* SnMgCd₈S₂Te₄Se₄ (P2/m): MS-B86bl calculated energy gap 0.00 eV
* Al₄NiPtIr₂ (P4mm): HSE06 calculated energy gap 0.00 eV
* Bi₂CuK₄Cs (R3̄m): PET-OMat-S (machine-learned potential) formation energy -0.29 eV/atom
* Sc₃AsS₂ (P3̄m1), (101̄0) surface plane, 12.9-Å-thick slab: r2SCAN DOS within ~0.2 eV of EF 0.446 states/eV per atom
* HgVO3 (P-1), sheet, 1 layer: EV93 electron affinity 4.80 eV
* Ba7BiSb2O2 (I4/mmm), neutral O vacancy, 24-atom cell, from the pure elements: r²SCAN+D3(BJ) ΔEf 6.84 eV
* NiYb₂BaO₅ (Immm), (100) surface plane, 7.4-Å-thick slab: PBEsol (remark: doubtful: the cells may be in different spin or electronic states, so their differences needn't come from the stated change; 4f levels left out) calculated energy gap 0.55 eV
* Si2GeO6 (C2): MACE-MPA-0 (machine-learned potential) G_VRH 38.25 GPa, VRH-averaged elastic modulus E 87.78 GPa, SiO₂–GeO₂ mixing energy (P3221 endmembers as reference) 8.072 meV/atom, isotropic Poisson ratio (VRH) 0.147, polycrystalline longitudinal elastic wave velocity vl 5.508 km/s, speed of sound (shear waves, polycrystal) 3.542 km/s
* 2H-NbS₂ (P6₃/mmc), strontium atom occupying a niobium lattice site, 1/8 substitution: LDA (remark: doubtful: the cells may differ in a second way, such as a distortion that only some of them made, so their differences needn't come from the stated change) DOS within ~0.4 eV of EF 0.631 states/eV per atom
* HgCdSSe (P3m1), (112̄0) surface plane, 4.2-Å-thick slab: LDA electron affinity 3.78 eV
* RuFe₃P₄ (C2): PBEsol incompressibility 220 GPa
* Sr2PbSnO (P4/mmm): HSE06 calculated energy gap 0.00 eV
* Pd₇Fe (Fm3̄m), neutral antisite iron on the palladium sublattice (next to 12 Pd), Fe-rich case, periodic cell with 32 atoms: r2SCAN ΔEf -0.99 eV
* Pd₄HfCa₃ (P4/mmm), neutral palladium vacancy (8-fold site), periodic cell with 32 atoms: HSE12 (remark: doubtful) DOS within ~0.4 eV of EF 0.385 states/eV per atom
* CdCN₂ (R3̄m), vanadium atom occupying a cadmium lattice site, with 25% vanadium: r2SCAN total spin magnetic moment of the cell 3 Bohr magnetons, maximum local spin moment 2.418 Bohr magnetons
* SnNiRhLaSb (Cmme): rev-vdW-DF2 DOS within ~0.4 eV of EF 0.587 states/eV per atom
* IrTiGe (Pnma), (001) surface plane, 3.7-Å-thick slab: r2SCAN average distance from each atom to its closest neighbor 2.480 Å, vertical distance between the film's topmost and bottommost nuclei 2.941 Å, closest atom–atom distance 2.461 Å
* VYO₄ (I4₁/amd), iridium atom occupying an yttrium lattice site, 1/6 substitution: LDA (remark: doubtful: it includes the strain energy of another functional's geometry) substitution energy E_sub 10.96 eV
* Ca5Pd2 (P-1), Ti substituting for Ca (4-fold site), 1 in 20: MACE-MPA-0 (machine-learned potential) substitution energy E_sub 1.17 eV
* BiAg₄Sb (F4̄3m), germanium atom occupying a bismuth lattice site, 1/4 substitution: r2SCAN substitution energy E_sub 0.38 eV
* AuKCl₂ (P6₃/mmc), (112̄0) surface plane, 9.9-Å-thick slab: HSE06 IP 6.89 eV
* Ag2GeSbS4 (Pmn21), (010) surface, 12.0 Å film: LDA calculated energy gap 0.00 eV
* ordered Cd₀.₇₅Hg₀.₂₅S (P4̄m2), iodine atom occupying a sulfur lattice site (next to 4 Cd), 1/16 substitution: r²SCAN+D3(BJ) calculated largest eigenvalue gap in the neighborhood of the Fermi level 0.998 eV, calculated electronic gap between occupied and empty levels 0.000 eV
* Zn₄Ag (I4/mmm), (101) surface plane, 8.2-Å-thick slab: PBEsol calculated energy gap 0.00 eV
* half-Heusler PtTiGe (F4̄3m), sodium atom occupying a platinum lattice site, 1/8 substitution: r2SCAN length of lattice vector a 5.979 Å, mean dopant–neighbour distance over the 8 closest atoms 2.632 Å, volume change per atom 1.518 %
* In5Ga2Te5Se2 (Cm), Al substituting for In (site 4 of 5), 1 in 15: r2SCAN DOS within ~0.4 eV of EF 0.381 states/eV per atom
* BiPbK (P6₃mc): PET-OMAD-S (machine-learned potential) G_VRH 9.44 GPa, VRH-averaged elastic modulus E 24.09 GPa, second-order elastic constant C11 32.32 GPa, second-order elastic constant C12 15.09 GPa, second-order elastic constant C13 11.57 GPa, second-order elastic constant C33 23.55 GPa
* scheelite-type CaMoO4 (I41/a), Ga substituting for Ca, 1 in 4: HISS (remark: doubtful: differences from other cells or methods may come from unequal k-meshes, smearings or other settings) maximum local spin moment 0.191 Bohr magnetons
* thortveitite-type Sc₂Ge₂O₇, nickel atom occupying a germanium lattice site, 1/8 substitution: HSE06 substitution energy E_sub 4.75 eV
* GaInSrO₄ (Imma): HSE06 calculated energy gap 3.38 eV
* InGa2N2As (Imm2), (100) surface, 3.4 Å film: r²SCAN+SOC (remark: doubtful: it includes the strain energy of another functional's geometry) surface energy σ 0.50 J m⁻²
* RhRu₅ (R32), (101̄0) surface plane, 4.0-Å-thick slab: r²SCAN+D3(BJ) (remark: doubtful: it includes the strain energy of another functional's geometry) surface energy σ 3.67 J m⁻²